SnZnAg<sub>2</sub>Te<sub>4</sub> (I-4, tetragonal); Boltzmann equation in r2SCAN; share of the lattice thermal conductivity that is tunnelling between modes in r2SCAN at 300 K 4.71 %; ratio of the best direction's lattice thermal conductivity to the worst's at 300 K by the Boltzmann equation in r2SCAN 1.02; lattice thermal conductivity in its worst direction at 300 K by the Boltzmann equation in r2SCAN 1.66 W/(m K); mean width of the phonons, as a share of their frequency, in r2SCAN at 300 K 3.9 %; mean lattice thermal conductivity at 300 K by the Boltzmann equation in r2SCAN 1.69 W/(m K)
silicon diselenide (SiSe<sub>2</sub>) (P4<sub>2</sub>/nmc, tetragonal); PBEsol, with the gap widened to HSE06's; electronic permittivity with the gap widened to HSE06's 5.8; static permittivity with the gap widened to HSE06's 8.2
ordered Cd<sub>0.25</sub>Zn<sub>0.75</sub>S (P-43m, cubic); strained cells' stresses (r2SCAN+rVV10); longitudinal modulus, as AMSET was given it 114 GPa
anti-Th3P4-type Bi<sub>3</sub>La<sub>4</sub>; PBEsol, quasi-harmonic to first order; mean linear thermal expansion at 300 K by PBEsol 11.6 10⁻⁶/K; mean linear thermal expansion from 300 to 1000 K by PBEsol 12.1 10⁻⁶/K; mean Grüneisen parameter at 300 K by PBEsol 1.49; thermal pressure coefficient at 300 K by PBEsol 1.89 MPa/K